Crystal	Case	Functional	Remark	Result
beta-silicon nitride	substitutional niobium impurity at the silicon site, spin-polarized, total moment 2 μB at charge state -1 and 1 μB at charge state -2	DFT-r2SCAN	such energies were too low in their lab check	vertical photoionization energy for electron emission from charge state -2 1.73 eV; vertical photoluminescence energy for hole capture at charge -2 3.26 eV
baddeleyite (zirconium dioxide)	substitutional tellurium impurity at the oxygen site, O site type: 4 × Zr at mean 2.21 Å, spin polarization 0 μB at q = +6 and 1 μB at q = +5	DFT-HSE06	it has rearranged away from the named sites; one charge is never the lowest (negative U); an unsure charge correction; the host also self-traps holes; such energies were too low in their lab check	vertical absorption energy for exciting a valence band electron to the defect at charge +6 3.65 eV